Relaxed structures from a DFT study of interstitial O near the interface of amorphous Al2O3 on bixbyite In2O3(001)

They can include metastable forms and reference structures, such as a clean host or a free molecule. Learned potentials proposed many of the starting structures, and made any amorphous part.

A periodic cell (Al44In48O139, charge +2), relaxed in r2SCAN:
231
Lattice="10.1571 0 0 0 10.1571 0 0 0 26.5713" pbc="T T T"
O 9.806 3.153 0.066
O 2.183 4.497 0.125
O 3.926 9.335 0.318
O 6.122 3.787 0.446
In 0.134 4.937 1.041
In 2.629 7.739 0.964
In 0.216 9.775 1.081
In 8.008 2.588 1.192
In 2.708 2.7 1.239
In 7.637 7.697 1.182
In 5.302 0.493 1.283
In 5.199 5.507 1.293
O 9.363 1.184 2.134
O 1.202 6.388 2.102
O 6.336 9.044 2.148
O 4.148 3.999 2.244
O 3.946 6.807 2.386
O 1.724 9.121 2.421
O 3.684 1.278 2.548
O 8.78 4.116 2.477
O 6.755 6.287 2.515
O 9.091 8.617 2.481
O 6.535 1.679 2.638
O 1.358 3.623 2.581
In 7.848 0.081 3.373
In 2.646 5.196 3.354
In 10.006 2.671 3.713
In 0.49 7.731 3.675
In 5.532 7.742 3.711
In 4.939 2.652 3.768
In 2.677 0.126 4.015
In 7.795 5.2 4.058
O 1.379 1.707 4.82
O 6.455 3.66 4.825
O 9.105 6.788 4.801
O 4.012 8.708 4.773
O 8.768 1.26 4.88
O 3.667 4.117 4.916
O 1.724 6.342 4.871
O 6.799 9.168 4.874
O 6.334 6.417 5.241
O 1.257 9.101 5.214
O 4.113 1.32 5.277
O 9.223 4.019 5.258
In 0.169 0.488 6.242
In 7.789 2.687 6.246
In 0.157 5.572 6.246
In 2.681 7.768 6.236
In 7.765 7.761 6.235
In 5.238 9.96 6.233
In 2.709 2.69 6.25
In 5.233 4.887 6.256
O 6.349 1.358 7.188
O 1.284 4.041 7.21
O 4.11 6.435 7.199
O 9.195 9.111 7.184
O 1.73 1.274 7.581
O 9.131 1.724 7.65
O 6.816 4.123 7.563
O 8.744 6.353 7.564
O 1.346 6.81 7.648
O 6.422 8.743 7.636
O 3.649 9.203 7.551
O 4.041 3.66 7.682
In 7.765 0.164 8.414
In 2.698 5.241 8.445
In 0.51 2.706 8.773
In 5.589 2.707 8.79
In 4.874 7.795 8.765
In 9.965 7.785 8.774
In 2.694 0.173 9.115
In 7.778 5.251 9.107
O 6.81 1.289 9.946
O 4.027 1.746 9.938
O 9.132 3.678 9.875
O 6.431 6.835 9.852
O 1.342 8.768 9.888
O 8.737 9.219 9.947
O 1.726 4.135 9.993
O 3.647 6.389 9.97
O 6.378 4.075 10.317
O 9.203 6.445 10.342
O 4.104 9.162 10.323
O 1.267 1.374 10.358
In 5.207 0.547 11.326
In 7.808 2.727 11.28
In 0.16 4.896 11.309
In 5.262 5.623 11.289
In 2.692 7.835 11.3
In 7.742 7.804 11.289
In 0.135 10.009 11.308
In 2.687 2.696 11.353
O 4.144 4.058 12.184
O 6.298 9.152 12.235
O 1.251 6.45 12.338
O 9.205 1.393 12.377
O 6.439 1.833 12.624
O 6.809 6.385 12.63
O 8.778 4.138 12.654
O 4.04 6.904 12.688
O 9.109 8.779 12.655
O 1.696 9.213 12.663
O 1.387 3.675 12.779
O 3.634 1.339 12.855
In 7.697 0.166 13.415
In 2.749 5.302 13.394
In 4.944 2.787 13.828
In 0.43 7.759 13.803
In 10.006 2.76 13.929
In 5.506 7.801 13.919
In 7.904 5.337 14.162
In 2.554 0.11 14.275
O 3.957 4.396 14.84
O 8.936 7.02 14.895
O 6.983 9.004 14.87
O 4.156 9.104 15.012
O 1.078 1.459 15.106
O 6.734 3.616 15.054
O 8.691 1.158 15.196
O 5.814 1.303 15.178
O 2.103 6.327 15.234
O 6.145 6.219 15.271
O 9.37 4.199 15.371
O 1.111 8.948 15.444
Al 7.272 2.049 15.776
Al 7.992 8.114 15.938
Al 4.769 0.23 16.066
Al 10.137 0.214 16.1
Al 5.973 4.754 16.205
O 3.354 1.249 16.312
Al 3.097 5.011 16.293
O 1.655 3.939 16.441
Al 1.713 7.392 16.644
Al 1.906 2.145 16.759
Al 0.095 4.822 16.751
O 9.118 9.094 16.919
O 4.629 4.118 17.161
O 0.176 6.553 17.237
O 7.019 7.659 17.333
O 7.434 4.903 17.352
O 0.603 1.13 17.544
O 7.338 2.124 17.545
O 5.644 10.019 17.518
O 3.038 6.286 17.579
O 1.428 8.592 17.988
Al 9.835 8.136 18.328
Al 8.01 3.545 18.401
O 9.783 4.005 18.363
Al 7.429 6.329 18.363
O 2.407 2.826 18.525
Al 5.86 8.468 18.461
Al 4.131 3.236 18.584
Al 6.545 0.895 18.694
O 4.183 8.251 18.942
O 5.92 6.514 19.224
Al 0.721 0.72 19.274
Al 3.804 6.44 19.275
Al 2.57 8.774 19.288
O 5.016 1.858 19.385
O 8.739 6.966 19.409
Al 1.07 3.595 19.459
O 6.83 9.449 19.559
O 9.728 9.519 19.622
O 6.92 3.961 19.715
O 4.191 4.595 19.7
O 2.421 0.296 19.771
O 7.711 1.481 20.036
O 2.195 7.264 20.104
O 0.254 2.184 20.201
O 1.796 4.722 20.618
Al 5.87 5.298 20.594
Al 8.218 9.871 20.643
Al 3.921 1.01 20.748
Al 6.463 2.579 20.891
O 4.369 6.36 21.194
Al 8.465 6.821 21.212
Al 1.533 6.32 21.419
O 3.074 2.425 21.514
Al 3.588 4.222 21.454
Al 9.247 2.285 21.598
O 5.537 1.208 21.715
O 7.189 5.752 21.73
O 5.405 3.936 21.779
O 7.857 8.409 21.783
O 3.723 9.489 21.758
O 9.972 6.174 21.914
O 9.123 0.551 22.033
O 7.73 2.984 22.097
Al 3.969 7.737 22.186
O 0.166 3.385 22.561
O 2.33 7.299 22.735
O 1.46 0.919 22.941
Al 1.851 2.784 22.863
O 2.762 4.472 23.023
Al 6.839 4.225 23.07
Al 2.925 10.151 23.178
Al 9.898 4.982 23.312
Al 6.954 8.337 23.332
Al 10.126 0.046 23.384
Al 5.721 1.165 23.448
O 5.218 7.804 23.5
O 0.072 8.535 23.932
O 8.342 4.769 24.038
O 6.903 10.037 23.992
O 4.111 0.881 24.127
O 6.121 2.714 24.168
O 5.932 5.334 24.238
O 0.853 5.797 24.469
O 7.868 7.373 24.464
Al 1.726 7.624 24.469
O 1.715 2.983 24.643
O 2.529 9.249 24.589
O 9.488 1.022 24.79
Al 2.392 4.769 24.86
Al 4.882 6.618 24.886
Al 7.486 5.754 25.309
O 3.157 6.721 25.285
Al 7.919 0.354 25.393
Al 9.421 7.783 25.395
O 4.121 4.452 25.499
Al 0.535 2.121 25.579
Al 5.207 3.034 25.617
Al 3.234 0.333 25.744
O 6.018 6.719 26.323
O 0.906 8.023 26.271
O 8.609 9.153 26.33
O 7.384 4.187 26.356
O 1.615 1.018 26.542
O 6.94 1.227 26.509
O 4.183 1.839 26.462
O 8.858 6.375 26.519

A periodic cell (Al44In48O139, charge +2), relaxed in r2SCAN:
231
Lattice="10.1571 0 0 0 10.1571 0 0 0 26.5713" pbc="T T T"
O 1.655 1.099 -0.002
O 2.124 4.464 0.136
O 3.92 9.47 0.286
O 4.629 2.519 0.506
In 2.668 7.761 0.927
In 0.159 4.975 1.043
In 7.931 2.714 1.148
In 0.209 9.797 1.083
In 5.319 5.424 1.236
In 7.613 7.729 1.182
In 5.308 0.527 1.301
In 2.656 2.76 1.335
O 9.337 1.245 2.082
O 1.234 6.43 2.101
O 6.33 9.086 2.157
O 4.211 4.088 2.327
O 4.012 6.822 2.309
O 1.734 9.141 2.402
O 8.775 4.157 2.469
O 6.776 6.311 2.518
O 9.086 8.653 2.478
O 3.651 1.303 2.57
O 6.532 1.741 2.638
O 1.349 3.703 2.649
In 7.846 0.123 3.355
In 2.696 5.283 3.359
In 9.983 2.695 3.703
In 5.52 7.749 3.689
In 0.492 7.752 3.658
In 4.933 2.671 3.8
In 2.662 0.136 4.021
In 7.795 5.226 4.066
O 1.362 1.724 4.818
O 6.455 3.683 4.841
O 9.111 6.812 4.8
O 4.006 8.717 4.768
O 8.759 1.283 4.872
O 3.655 4.141 4.94
O 1.73 6.375 4.877
O 6.796 9.191 4.862
O 6.327 6.439 5.241
O 1.246 9.118 5.211
O 4.102 1.333 5.289
O 9.215 4.04 5.26
In 0.16 0.507 6.236
In 2.693 2.71 6.249
In 7.785 2.706 6.25
In 0.157 5.592 6.239
In 2.675 7.789 6.24
In 7.762 7.784 6.223
In 5.237 9.969 6.225
In 5.228 4.908 6.263
O 6.344 1.37 7.189
O 1.271 4.058 7.215
O 4.103 6.451 7.207
O 9.19 9.128 7.186
O 1.72 1.288 7.582
O 9.123 1.737 7.649
O 6.807 4.136 7.571
O 8.736 6.369 7.561
O 6.418 8.755 7.634
O 3.647 9.219 7.552
O 4.031 3.672 7.692
O 1.339 6.826 7.651
In 7.758 0.175 8.413
In 2.689 5.253 8.447
In 0.502 2.716 8.773
In 5.579 2.716 8.791
In 4.87 7.806 8.764
In 9.955 7.795 8.772
In 2.685 0.181 9.113
In 7.773 5.261 9.105
O 6.801 1.294 9.948
O 4.02 1.749 9.939
O 9.123 3.683 9.878
O 6.423 6.842 9.855
O 1.333 8.775 9.89
O 8.727 9.226 9.95
O 1.718 4.143 9.994
O 3.639 6.398 9.973
O 6.373 4.081 10.32
O 9.195 6.452 10.343
O 4.095 9.168 10.325
O 1.258 1.379 10.358
In 5.198 0.549 11.329
In 7.797 2.73 11.281
In 0.149 4.899 11.309
In 5.252 5.626 11.288
In 2.684 7.839 11.301
In 7.734 7.807 11.29
In 0.129 10.013 11.309
In 2.679 2.7 11.351
O 4.137 4.058 12.179
O 6.29 9.152 12.24
O 1.241 6.452 12.339
O 9.194 1.392 12.378
O 6.431 1.833 12.629
O 6.8 6.388 12.634
O 8.767 4.138 12.656
O 4.03 6.902 12.69
O 9.103 8.777 12.658
O 1.687 9.213 12.668
O 1.373 3.674 12.774
O 3.625 1.337 12.855
In 7.69 0.16 13.417
In 2.735 5.299 13.389
In 4.931 2.782 13.833
In 0.428 7.759 13.808
In 10 2.755 13.929
In 5.498 7.793 13.924
In 7.891 5.332 14.161
In 2.549 0.108 14.28
O 3.906 4.36 14.83
O 8.928 7.018 14.895
O 6.982 8.989 14.876
O 4.147 9.094 15.01
O 1.069 1.453 15.109
O 6.722 3.606 15.059
O 8.684 1.148 15.194
O 5.803 1.283 15.179
O 2.097 6.327 15.239
O 6.126 6.199 15.274
O 9.358 4.194 15.37
O 1.1 8.943 15.454
Al 7.261 2.036 15.77
Al 7.993 8.11 15.954
Al 4.76 0.21 16.075
Al 10.13 0.209 16.106
Al 5.996 4.747 16.232
O 3.347 1.238 16.315
Al 3.081 4.996 16.288
O 1.635 3.928 16.438
Al 1.694 7.379 16.657
Al 1.898 2.137 16.762
Al 0.078 4.809 16.759
O 9.113 9.094 16.935
O 4.627 4.116 17.15
O 0.148 6.545 17.235
O 7.034 7.631 17.344
O 7.457 4.888 17.359
O 0.595 1.123 17.549
O 7.322 2.106 17.533
O 5.634 9.973 17.52
O 2.993 6.25 17.594
O 1.423 8.573 18.011
Al 8.012 3.508 18.407
O 9.784 3.988 18.375
Al 7.462 6.31 18.383
Al 9.828 8.139 18.352
O 2.404 2.828 18.518
Al 5.855 8.418 18.483
Al 4.131 3.224 18.573
Al 6.533 0.864 18.683
O 4.166 8.197 18.939
O 5.959 6.518 19.249
Al 0.718 0.711 19.279
Al 3.743 6.404 19.288
Al 2.571 8.762 19.317
O 5.006 1.837 19.359
O 8.761 6.958 19.439
Al 1.077 3.587 19.471
O 6.817 9.425 19.568
O 9.72 9.518 19.643
O 6.905 3.953 19.691
O 4.185 4.583 19.687
O 2.421 0.296 19.757
O 7.705 1.466 19.998
O 2.166 7.248 20.125
O 0.266 2.175 20.213
O 1.799 4.712 20.643
Al 5.872 5.282 20.58
Al 3.94 1.005 20.734
Al 8.195 9.868 20.658
Al 6.488 2.569 20.874
O 4.351 6.313 21.197
Al 8.465 6.819 21.243
Al 1.515 6.305 21.448
O 3.082 2.415 21.497
Al 3.606 4.213 21.465
Al 9.292 2.281 21.624
O 5.563 1.193 21.689
O 7.194 5.729 21.738
O 3.702 9.417 21.679
O 5.421 3.918 21.757
O 7.835 8.399 21.808
O 7.783 3.025 22.027
O 9.959 6.152 21.961
O 9.083 0.553 22.055
Al 3.979 7.693 22.192
O 0.192 3.378 22.592
O 2.333 7.279 22.764
O 1.419 0.891 22.876
Al 1.878 2.753 22.867
Al 6.878 4.229 23.026
O 2.811 4.428 23.061
Al 2.845 10.056 23.076
Al 10.097 0.029 23.4
Al 5.703 1.17 23.437
Al 9.895 4.958 23.367
Al 6.932 8.316 23.37
O 5.195 7.77 23.516
O 4.068 0.771 23.941
O 0.025 8.506 23.93
O 6.881 10.03 24.014
O 6.208 2.733 24.08
O 8.338 4.709 24.117
O 5.965 5.345 24.206
O 0.889 5.763 24.492
O 7.855 7.32 24.473
Al 1.692 7.597 24.499
O 1.716 2.944 24.645
O 2.421 9.263 24.558
O 9.499 1.009 24.822
Al 2.417 4.689 24.902
Al 4.846 6.571 24.929
Al 7.9 0.37 25.403
Al 7.449 5.692 25.388
O 3.142 6.832 25.389
Al 9.371 7.774 25.406
O 4.244 4.611 25.496
Al 3.187 0.325 25.628
Al 0.507 2.157 25.612
Al 5.5 3.292 25.58
O 4.285 1.851 25.777
O 6.009 6.788 26.32
O 0.85 8.034 26.29
O 8.562 9.15 26.331
O 6.937 1.284 26.501
O 9.695 3.234 26.568
O 6.746 4.218 26.555
O 8.811 6.331 26.55

A periodic cell (Al44In48O139, charge +1, net moment 1 μB), relaxed in r2SCAN:
231
Lattice="10.1571 0 0 0 10.1571 0 0 0 26.5713" pbc="T T T"
O 9.733 3.129 0.057
O 2.15 4.549 0.159
O 3.896 9.319 0.333
O 6.272 3.806 0.766
In 0.187 4.922 1
In 2.581 7.753 1.013
In 0.205 9.79 1.078
In 8.033 2.589 1.248
In 2.752 2.767 1.182
In 5.115 5.527 1.202
In 7.619 7.684 1.184
In 5.248 0.482 1.321
O 1.176 6.401 2.133
O 6.323 9.046 2.135
O 9.357 1.174 2.157
O 4.155 4.024 2.265
O 3.922 6.814 2.38
O 1.694 9.145 2.44
O 8.808 4.141 2.479
O 6.702 6.291 2.497
O 9.075 8.615 2.472
O 3.654 1.304 2.553
O 6.524 1.642 2.645
O 1.374 3.603 2.593
In 7.84 0.067 3.385
In 2.624 5.19 3.359
In 10.02 2.688 3.726
In 0.468 7.73 3.685
In 5.512 7.728 3.698
In 4.925 2.659 3.766
In 2.658 0.141 4.022
In 7.772 5.203 4.028
O 1.366 1.704 4.847
O 6.447 3.656 4.816
O 9.081 6.787 4.8
O 3.997 8.709 4.764
O 8.76 1.263 4.881
O 3.654 4.116 4.928
O 1.71 6.338 4.886
O 6.781 9.155 4.871
O 6.318 6.411 5.238
O 1.243 9.099 5.221
O 4.103 1.321 5.28
O 9.204 4.025 5.259
In 7.778 2.688 6.242
In 0.14 5.571 6.247
In 2.667 7.766 6.235
In 7.746 7.753 6.236
In 5.224 9.956 6.229
In 0.155 0.487 6.25
In 2.7 2.69 6.261
In 5.221 4.885 6.256
O 6.337 1.356 7.183
O 1.268 4.04 7.214
O 4.097 6.434 7.2
O 9.176 9.107 7.18
O 3.635 9.203 7.549
O 1.717 1.274 7.592
O 6.803 4.121 7.561
O 8.729 6.35 7.564
O 6.405 8.742 7.632
O 9.117 1.724 7.653
O 4.029 3.661 7.69
O 1.33 6.811 7.653
In 7.75 0.162 8.414
In 2.682 5.243 8.45
In 0.496 2.704 8.78
In 5.577 2.704 8.793
In 4.858 7.793 8.766
In 9.949 7.786 8.776
In 2.679 0.169 9.121
In 7.764 5.25 9.109
O 6.417 6.833 9.843
O 6.796 1.288 9.945
O 4.012 1.743 9.938
O 9.116 3.675 9.876
O 1.328 8.766 9.89
O 8.723 9.218 9.943
O 1.71 4.134 9.994
O 3.632 6.389 9.972
O 6.365 4.074 10.315
O 9.192 6.443 10.338
O 4.089 9.16 10.322
O 1.251 1.372 10.363
In 5.192 0.546 11.332
In 7.792 2.726 11.287
In 0.141 4.894 11.314
In 5.253 5.625 11.294
In 2.679 7.834 11.306
In 7.726 7.803 11.291
In 0.116 10.008 11.312
In 2.674 2.694 11.356
O 4.131 4.057 12.176
O 6.281 9.15 12.232
O 1.234 6.449 12.34
O 9.186 1.391 12.38
O 6.421 1.834 12.626
O 6.804 6.383 12.618
O 8.76 4.139 12.657
O 4.027 6.9 12.691
O 9.094 8.781 12.652
O 1.68 9.21 12.662
O 1.367 3.671 12.774
O 3.618 1.335 12.854
In 7.675 0.158 13.422
In 2.733 5.297 13.391
In 4.929 2.786 13.835
In 0.405 7.756 13.807
In 9.988 2.761 13.935
In 5.503 7.783 13.934
In 7.886 5.342 14.168
In 2.541 0.105 14.277
O 3.9 4.354 14.831
O 8.932 7.008 14.902
O 6.968 9.002 14.874
O 4.143 9.099 15.01
O 1.067 1.46 15.106
O 6.726 3.614 15.057
O 8.679 1.159 15.195
O 5.794 1.307 15.18
O 2.102 6.326 15.236
O 6.122 6.205 15.27
O 9.361 4.193 15.378
O 1.101 8.949 15.438
Al 7.256 2.047 15.772
Al 7.984 8.109 15.929
Al 4.758 0.225 16.063
Al 10.127 0.215 16.099
Al 5.987 4.759 16.216
O 3.339 1.238 16.321
Al 3.089 5.004 16.289
O 1.643 3.94 16.453
Al 1.71 7.385 16.645
Al 1.897 2.147 16.76
Al 0.084 4.821 16.756
O 9.115 9.093 16.913
O 4.629 4.12 17.155
O 0.179 6.549 17.251
O 7.031 7.66 17.34
O 7.449 4.902 17.355
O 0.59 1.136 17.546
O 7.327 2.12 17.538
O 5.633 10.007 17.513
O 3.038 6.282 17.578
O 1.429 8.595 17.979
Al 9.834 8.135 18.32
Al 8.01 3.532 18.401
O 9.783 4.002 18.378
Al 7.437 6.329 18.364
O 2.402 2.827 18.533
Al 5.859 8.458 18.456
Al 4.129 3.236 18.581
Al 6.528 0.888 18.686
O 4.182 8.245 18.949
O 5.917 6.505 19.211
Al 0.716 0.728 19.275
Al 3.804 6.432 19.27
Al 2.567 8.773 19.282
O 4.998 1.848 19.369
O 8.746 6.966 19.413
Al 1.076 3.599 19.474
O 6.823 9.441 19.557
O 9.728 9.523 19.616
O 6.904 3.952 19.695
O 4.179 4.591 19.702
O 2.413 0.296 19.765
O 7.7 1.472 20.012
O 2.184 7.261 20.095
O 0.26 2.19 20.216
Al 5.874 5.291 20.582
Al 8.218 9.883 20.63
Al 3.912 1.013 20.745
O 1.797 4.716 20.655
Al 6.484 2.576 20.882
O 4.371 6.354 21.188
Al 8.468 6.82 21.212
Al 1.517 6.326 21.413
O 3.074 2.42 21.526
Al 3.6 4.217 21.479
Al 9.295 2.301 21.64
O 5.54 1.198 21.691
O 7.19 5.758 21.71
O 3.704 9.487 21.745
O 5.418 3.925 21.76
O 7.873 8.421 21.773
O 9.965 6.166 21.93
O 9.132 0.56 22.032
O 7.768 3.015 22.059
Al 3.964 7.738 22.161
O 0.207 3.379 22.62
O 2.327 7.295 22.719
Al 1.903 2.785 22.927
O 1.468 0.911 22.976
Al 6.829 4.217 23.059
O 2.84 4.434 23.086
Al 2.913 10.108 23.188
Al 6.962 8.362 23.311
Al 10.124 0.046 23.392
Al 5.689 1.162 23.425
Al 9.911 4.981 23.35
O 5.22 7.854 23.465
O 0.073 8.537 23.942
O 6.896 10.051 23.983
O 4.098 0.849 24.121
O 6.145 2.694 24.097
O 8.334 4.758 24.054
O 5.921 5.384 24.165
O 7.866 7.391 24.445
O 0.878 5.794 24.478
Al 1.728 7.569 24.465
O 2.549 9.195 24.603
O 1.76 2.973 24.706
O 9.483 1.034 24.782
Al 4.914 6.663 24.831
Al 2.506 4.757 24.941
O 3.195 6.624 25.223
Al 7.457 5.774 25.279
Al 7.898 0.407 25.373
Al 9.399 7.801 25.398
Al 0.527 2.129 25.595
O 4.389 4.367 25.594
Al 3.244 0.334 25.742
Al 5.59 2.93 25.758
O 7.154 4.076 26.138
O 6.023 6.748 26.289
O 0.886 8.007 26.285
O 8.572 9.196 26.327
O 6.878 1.373 26.414
O 1.616 1.011 26.539
O 4.257 1.83 26.469
O 8.812 6.364 26.508

A periodic cell (Al44In48O139, charge +2), relaxed in r2SCAN:
231
Lattice="10.1571 0 0 0 10.1571 0 0 0 26.5713" pbc="T T T"
O 9.733 3.155 0.035
O 2.22 4.524 0.099
O 3.93 9.324 0.306
O 6.252 3.825 0.712
In 0.268 4.9 1.019
In 2.598 7.768 1.02
In 0.242 9.826 1.092
In 2.792 2.782 1.176
In 5.255 0.491 1.329
In 8.051 2.62 1.264
In 5.198 5.566 1.302
In 7.703 7.735 1.253
O 9.38 1.207 2.15
O 1.223 6.415 2.127
O 6.35 9.067 2.137
O 4.189 4.048 2.265
O 3.962 6.852 2.396
O 1.734 9.165 2.436
O 3.678 1.325 2.544
O 8.835 4.165 2.478
O 6.768 6.33 2.513
O 9.129 8.667 2.503
O 6.543 1.668 2.626
O 1.405 3.627 2.576
In 7.865 0.11 3.407
In 2.659 5.209 3.382
In 10.052 2.713 3.738
In 0.511 7.75 3.704
In 5.543 7.769 3.734
In 4.952 2.678 3.782
In 2.685 0.165 4.035
In 7.817 5.222 4.059
O 1.397 1.729 4.844
O 6.481 3.677 4.813
O 9.112 6.813 4.802
O 4.018 8.737 4.775
O 8.791 1.296 4.883
O 3.685 4.131 4.928
O 1.739 6.359 4.89
O 6.809 9.185 4.876
O 6.347 6.431 5.238
O 1.272 9.124 5.222
O 4.129 1.341 5.277
O 9.24 4.046 5.265
In 0.182 0.507 6.263
In 2.725 2.708 6.276
In 7.804 2.711 6.26
In 5.248 4.908 6.27
In 0.168 5.593 6.267
In 2.692 7.79 6.255
In 7.774 7.776 6.251
In 5.244 9.982 6.251
O 6.361 1.379 7.185
O 1.294 4.057 7.218
O 4.12 6.454 7.202
O 9.202 9.126 7.182
O 1.741 1.29 7.593
O 6.826 4.141 7.561
O 8.749 6.365 7.566
O 6.426 8.761 7.634
O 3.656 9.226 7.556
O 9.141 1.74 7.654
O 4.054 3.68 7.69
O 1.353 6.83 7.657
In 7.772 0.18 8.424
In 2.704 5.257 8.462
In 0.515 2.721 8.791
In 5.594 2.718 8.804
In 4.879 7.811 8.779
In 9.967 7.8 8.789
In 2.693 0.184 9.133
In 7.783 5.264 9.119
O 6.434 6.843 9.841
O 6.81 1.3 9.946
O 4.025 1.758 9.94
O 9.13 3.686 9.878
O 1.344 8.78 9.893
O 8.739 9.229 9.945
O 1.726 4.147 9.999
O 3.65 6.404 9.974
O 6.379 4.085 10.316
O 9.209 6.455 10.34
O 4.101 9.172 10.327
O 1.262 1.384 10.366
In 5.203 0.555 11.336
In 7.805 2.735 11.292
In 0.155 4.904 11.322
In 5.266 5.633 11.298
In 2.688 7.844 11.312
In 7.738 7.812 11.294
In 0.127 10.019 11.319
In 2.684 2.704 11.365
O 4.141 4.066 12.185
O 6.29 9.155 12.229
O 1.246 6.457 12.342
O 9.195 1.399 12.383
O 6.431 1.838 12.625
O 6.815 6.387 12.612
O 8.774 4.146 12.656
O 4.035 6.908 12.69
O 9.1 8.789 12.655
O 1.682 9.215 12.667
O 1.383 3.681 12.787
O 3.622 1.341 12.856
In 7.682 0.161 13.424
In 2.746 5.309 13.398
In 4.934 2.789 13.83
In 0.403 7.756 13.808
In 9.995 2.763 13.935
In 5.507 7.794 13.927
In 7.889 5.344 14.165
In 2.54 0.107 14.278
O 3.952 4.402 14.847
O 8.932 7.007 14.905
O 6.963 9.01 14.877
O 6.718 3.616 15.037
O 4.138 9.1 15.007
O 1.061 1.449 15.107
O 8.675 1.155 15.197
O 5.79 1.311 15.18
O 2.083 6.315 15.242
O 6.142 6.227 15.263
O 9.349 4.182 15.38
O 1.097 8.938 15.45
Al 7.254 2.053 15.763
Al 7.96 8.093 15.929
Al 4.754 0.226 16.056
Al 10.111 0.201 16.098
Al 5.936 4.76 16.168
O 3.337 1.241 16.32
Al 3.075 5.006 16.294
O 1.638 3.93 16.45
Al 1.69 7.389 16.643
Al 0.077 4.816 16.748
Al 1.884 2.132 16.752
O 9.096 9.076 16.917
O 4.612 4.12 17.16
O 7.405 4.897 17.334
O 0.165 6.54 17.26
O 6.998 7.66 17.347
O 0.58 1.119 17.543
O 7.316 2.114 17.534
O 5.609 10.006 17.519
O 3.021 6.282 17.583
O 1.407 8.583 17.996
Al 9.809 8.11 18.319
Al 7.983 3.543 18.373
O 9.759 3.988 18.362
Al 7.388 6.313 18.352
O 2.388 2.802 18.529
Al 5.831 8.46 18.457
Al 4.111 3.221 18.566
Al 6.532 0.875 18.671
O 4.162 8.234 18.972
O 5.883 6.49 19.229
Al 0.703 0.698 19.264
Al 3.787 6.416 19.265
Al 2.543 8.749 19.296
O 5.003 1.853 19.377
Al 1.047 3.575 19.445
O 8.698 6.93 19.416
O 6.805 9.431 19.558
O 9.71 9.496 19.623
O 6.891 3.955 19.691
O 4.153 4.571 19.696
O 2.401 0.276 19.778
O 7.7 1.456 20.01
O 2.168 7.244 20.125
O 0.25 2.163 20.209
O 1.752 4.692 20.631
Al 5.836 5.263 20.581
Al 8.201 9.854 20.624
Al 3.892 0.999 20.732
Al 6.446 2.549 20.838
O 4.327 6.302 21.208
Al 8.407 6.779 21.204
Al 1.477 6.288 21.421
O 3.051 2.405 21.528
Al 3.554 4.213 21.454
Al 9.242 2.272 21.587
O 5.525 1.161 21.672
O 5.377 3.881 21.752
O 7.105 5.75 21.776
O 7.85 8.389 21.776
O 3.697 9.456 21.761
O 9.909 6.134 21.928
O 9.093 0.542 22.034
O 7.736 3.01 22.014
Al 3.919 7.702 22.154
O 0.124 3.357 22.619
O 2.284 7.272 22.737
Al 1.837 2.778 22.881
O 1.446 0.899 22.968
Al 6.775 4.133 23.029
O 2.736 4.458 23.037
Al 2.901 10.111 23.179
Al 9.811 4.96 23.335
Al 6.96 8.322 23.312
Al 10.102 0.047 23.381
Al 5.692 1.107 23.394
O 5.224 7.77 23.462
O 8.193 4.79 24.047
O 0.049 8.541 23.95
O 6.881 10.001 23.998
O 4.102 0.841 24.111
O 6.235 2.612 24.069
O 5.464 5.132 24.213
O 0.781 5.776 24.483
O 7.848 7.362 24.476
Al 1.694 7.59 24.466
O 2.554 9.191 24.599
O 1.727 2.973 24.665
O 9.477 1.028 24.787
Al 2.377 4.764 24.867
Al 4.84 6.716 24.865
O 4.639 4.353 25.204
O 3.139 6.597 25.235
Al 7.896 0.401 25.367
Al 7.531 5.795 25.395
Al 9.401 7.821 25.416
Al 0.524 2.129 25.588
Al 3.258 0.344 25.726
Al 5.696 2.835 25.734
O 7.16 4.094 26.108
O 6.016 6.664 26.238
O 0.89 8.022 26.285
O 8.569 9.203 26.343
O 6.894 1.397 26.404
O 4.284 1.865 26.441
O 1.637 1.027 26.527
O 8.836 6.388 26.558
